Calculated properties

Formula & Case & Theory & Remark & Result \\
\hline
HCHO(ads) → HCO(ads) + H(ads) on Mo(110) at a Cl precoverage of 8.9 nm⁻² & surface cell area 1.12 nm² & optB88-vdW//rev-vdW-DF2 & the same calculation in rev-vdW-DF2 missed its lab check on clean surfaces' barriers; the layer rearranges into a higher form than its reference, and a lower one may exist & activation barrier from the adsorbed reactant 0.72 eV; reverse activation barrier from the separately adsorbed products 0.74 eV; energy of the transition state less that on the clean surface, both relative to the gas 1.99 eV \\
dissociation of adsorbed RuCl4 into adsorbed RuCl3 and Cl on CH3-precovered Ru(0001) (5.9 CH3 per nm²) & supercell area of 1.02 nm² & RPBE//rev-vdW-DF2 & the saddle has no imaginary mode on a rigid slab; the layer rearranges into a higher form than its reference, and a lower one may exist & activation barrier from the adsorbed reactant 0.24 eV; energy of the transition state relative to the gas-phase reactant -1.67 eV; energy of the transition state less that on the clean surface, both relative to the gas 1.96 eV \\
reaction Ir(MeCp)(cod)* → Ir(cyclo[CCH2CH2CHCHCH2CH2CH])(MeCp)* + H* on Ir(111) precovered with 5.6 CO per nm² & 1.61 nm² cell, cod: 1,5-cyclooctadiene & RPBE//rev-vdW-DF2 & the reactant is unbound in this method, so this means little & activation barrier from the adsorbed reactant 1.50 eV \\
SiH$_2$Cl$_2$(ads) → SiHCl$_2$(ads) + H(ads) on WSi$_2$(112) (tetragonal, Si termination, O precoverage 14.5 nm⁻²) & surface cell area 1.24 nm² & optB88-vdW//rev-vdW-DF2 & the same calculation in rev-vdW-DF2 missed its lab check on clean surfaces' barriers; the surface itself rearranges; it may split as it lands; the layer has a lower arrangement that the search missed; the barrier may be too high, as the path starts above the reactants' lowest state; the layer rearranges into a higher form than its reference, and a lower one may exist; may include a further rebuilding of the surface & activation barrier from the adsorbed reactant 2.71 eV \\
reaction Al(hfac)Cl2* → AlCl2* + hfac* on Al/Cu-terminated η2-CuAl(001) (axes b < c < a) & hfac: hexafluoroacetylacetonate & rev-vdW-DF2 & this method missed its lab check & activation barrier from the adsorbed reactant 1.51 eV; energy of the transition state relative to the gas-phase reactant -1.63 eV \\
the reaction Si3H8* → SiH3SiHSiH3* + H* on Co/Si-terminated CoSi(100) precovered with 3.2 Me-amd per nm² & 1.56 nm² cell, Me-amd: N,N'-dimethylacetamidinate & RPBE//rev-vdW-DF2 & it may split as it lands; the layer has a lower arrangement that the search missed; the barrier may be far too high, as the path may not begin at the reactant's lowest pose; the reactant is unbound in this method, so this means little & activation barrier from the adsorbed reactant 2.51 eV \\
CH$_3$I* → CH$_3$* + I* on Co/Si-terminated CoSi$_2$(110) & - & rev-vdW-DF2 & this method missed its lab check & activation barrier from the adsorbed reactant 0.86 eV; energy of the transition state relative to the gas-phase reactant 0.04 eV \\
elementary step Ni(CH$_2$CHCH$_2$)$_2$* → Ni(CH$_2$CHCH$_2$)(CH$_2$CHCH)* + H* over Al/Ni-terminated NiAl(110) with 12.8 Al adatoms per nm² & surface cell area 0.94 nm² & optB88-vdW//rev-vdW-DF2 & the same calculation in rev-vdW-DF2 missed its lab check on clean surfaces' barriers; the surface itself rearranges & activation barrier from the adsorbed reactant 1.01 eV; energy of the transition state relative to the gas-phase reactant -1.08 eV \\
C$_2$H$_2$* dissociating into CHC* and H* on Ru/Si-terminated RuSi (CsCl type) (110) precovered with 9.3 SiCl per square nanometre & surface cell area 0.97 nm² & optB88-vdW//rev-vdW-DF2 & the same calculation in rev-vdW-DF2 missed its lab check on clean surfaces' barriers; the surface itself rearranges; the layer rearranges into a lower form than its reference; the layer has a lower arrangement that the search missed; the top lies below the separated reactants or products & activation barrier from the adsorbed reactant 1.48 eV \\
the reaction Ru(Me-amd)(CO)2* → Ru(Me-amd)(CO)* + CO* on Al/Ru-terminated RuAl(110) & Me-amd: N,N'-dimethylacetamidinate & RPBE//rev-vdW-DF2 & an earlier saddle may be higher & activation barrier from the adsorbed reactant 0.51 eV \\
the reaction Ni(CH3NC(CH3)NCH2)* → Ni* + CH3NC(CH3)NCH2* on Al-terminated Ni2Al3(10-11) & - & RPBE//rev-vdW-DF2 & the saddle has no imaginary mode on a rigid slab & activation barrier from the adsorbed reactant 0.59 eV \\
reaction Ni(PF$_3$)$_4$* → Ni(PF$_3$)$_3$* + PF$_3$* on Ni/Si-terminated NiSi(111) precovered with 3.9 CH$_3$ per nm² & surface cell area 1.54 nm² & optB88-vdW//rev-vdW-DF2 & the same calculation in rev-vdW-DF2 missed its lab check on clean surfaces' barriers; the barrier may be too high, as the path starts above the reactants' lowest state & activation barrier from the adsorbed reactant 1.29 eV; energy of the transition state relative to the gas-phase reactant 0.56 eV \\
the reaction Si2Cl6* → 2 SiCl3* on Si-terminated NiSi2(111) precovered with 5.2 CH2CHCH2 per nm² & 1.15 nm² cell & RPBE//rev-vdW-DF2 & the surface itself rearranges; the layer has a lower arrangement that the search missed; the barrier may be too high, as the path starts above the reactants' lowest state; the layer rearranges into a higher form than its reference, and a lower one may exist; the search may have missed a lower arrangement of the layer; the barrier may be too low, as DFT didn't follow the whole path; the reactant is unbound in this method, so this means little & activation barrier from the adsorbed reactant 8.47 eV \\
H loss from SiHI$_3$* to give SiI$_3$* and H* on the Si-terminated (10$\bar{1}$1) facet of hexagonal-phase MoSi$_2$ & - & rev-vdW-DF2 & this method missed its lab check; the saddle is mainly another motion than the bond's breaking; further bonds break past the saddle & activation barrier from the adsorbed reactant 0.12 eV; energy of the transition state relative to the gas-phase reactant -0.58 eV \\
reaction Si$_3$H$_8$* → SiH$_3$SiHSiH$_3$* + H* on Si-terminated PtSi(011) (axes b < a < c) precovered with 15.8 Si per nm² & surface cell area 1.58 nm² & optB88-vdW//rev-vdW-DF2 & the same calculation in rev-vdW-DF2 missed its lab check on clean surfaces' barriers; the surface itself rearranges; the search may have missed a lower arrangement of the layer & activation barrier from the adsorbed reactant 0.62 eV; energy of the transition state relative to the gas-phase reactant -0.04 eV; energy of the transition state less that on the clean surface, both relative to the gas 0.34 eV \\
decomposition of TaCl* to Ta* and Cl* on the (10$\bar{1}$2) surface of TaSi$_2$, Si-terminated and precovered with 5.2 Cl per nm² & surface cell area 1.53 nm² & rev-vdW-DF2 & this method missed its lab check on clean surfaces' barriers; the layer rearranges into a higher form than its reference, and a lower one may exist; the barrier may be too high, as the path starts above the reactants' lowest state; the saddle has no imaginary mode on a rigid slab; the surface itself rearranges; the barrier may be too low, as DFT didn't follow the whole path & activation barrier from the adsorbed reactant 3.44 eV \\